Simulation summary

When a vacuum-separated Hf0.5Zr0.5O2 (010) slab containing 6 cation planes and constructed from the non-centrosymmetric orthorhombic structure (space group Pca2_1) (polar axis c, Hf and Zr in alternate planes, 2×1 cell, bare, doped with 2 La for Hf and 1 O vacancy per 53 Å² cell, dopants in the outermost cation layer) is calculated with one-shot HSE06 on r2SCAN+rVV10 orbitals and geometries (remark: not checked against measurements; includes a lasting rearrangement of the host), the solution energy E_sol of La from hexagonal La2O3, with release of monoclinic HfO2 is -0.563 eV per La.